DFT results

At the HSE06-D3(BJ)//r2SCAN+rVV10 level, the ligand transfer F* + HBr → Br* + HF, which hands Br to a top Si atom (originally bonded to 3 O and 1 F) on α-cristobalite SiO2(101) with 4.9 F per nm² (1.63 nm² cell) (remark: r2SCAN+rVV10 missed its lab check on barriers) shows a barrier height measured from the adsorbed state of 1.85 eV, an energy of the transition state relative to the isolated reactants of 1.60 eV, a backward barrier from the adsorbed product state of 1.30 eV and a maximum energy climb along the path through desorption, from any state to a later one of 1.85 eV.
According to r2SCAN+rVV10, the reaction InMe2* → InMe* + Me* (further dissociation; following InMe3 → InMe2* + Me*; the grafted In is bonded to two Ge of the surface) on clean Ge(100)-p(2×2) with buckled dimers (cell cross-section 1.28 nm² parallel to the surface) (remark: not checked against measurements) has a forward activation energy of 0.37 eV and an activation energy of the reverse reaction of 1.12 eV.